LDA predicts that the (001) IrB surface in Pnma, #62 (film 8.1 angstroms in thickness) has a density of states within about 0.2 eV of the Fermi level of 0.369 states/eV per atom.
LDA gives the (100) Cr4Fe surface in C2/m, #12 (film 11.5 angstroms in thickness) a density of states within about 0.2 eV of the Fermi level of 1.300 states/eV per atom, a spin polarisation near the Fermi level of 17.14 % and a largest spin moment on one atom of 1.461 μB.
r2SCAN predicts that a (100) thin film of Pt4In (parent-cubic {310} orientation, with a thickness of about 9 Å) has a density of states within about 0.2 eV of the Fermi level of 0.791 states/eV per atom.
PBEsol gives the (10-10) surface of Ta2RuN3 in P-62m (4.4 Å film) a density of states within about 0.2 eV of the Fermi level of 0.993 states/eV per atom.
rVV10 predicts that a sheet of SnSbTe3 in P21/m (2 layers) has a density of states within about 0.2 eV of the Fermi level of 0.570 states/eV per atom.
PBEsol predicts that the (110) surface of PtGe2 in Fm-3m (10.6 Å film) has a density of states within about 0.2 eV of the Fermi level of 0.381 states/eV per atom.
r2SCAN predicts that the (11-20) Ti2Co2NiSi4 surface in P-3m1, #164 (film 7.6 angstroms in thickness) has a density of states within about 0.2 eV of the Fermi level of 0.608 states/eV per atom.
r2SCAN+D3(BJ)-ATM gives the (101) Sc2O surface in I41/amd, #141 (film 11.9 angstroms in thickness) a density of states within about 0.2 eV of the Fermi level of 0.815 states/eV per atom.